DFT results

Q: What does r²SCAN+rVV10 give for a shorted capacitor of polar (Pca21) Hf0.5Zr0.5O2 (001) between RuAl(110) electrodes (6 cation planes thick, ordered alloy, CsCl-type RuAl strained to fit the film, abrupt single-domain model, polarization counted from cubic fluorite, at the interface that the polarization points toward) (remark: not checked against measurements; the film reconstructed here)?
A: The areal density of Zr(film)–Al(electrode) contacts is 6.3 per nm², the d$_{min}$(Zr_film–Al_electrode) is 2.79 Å, the average Zr(film)–Al(electrode) bond length is 3.04 Å, the areal density of Hf(film)–Al(electrode) contacts is 6.3 per nm², the d$_{min}$(Hf_film–Al_electrode) is 2.81 Å and the average Hf(film)–Al(electrode) bond length is 3.18 Å.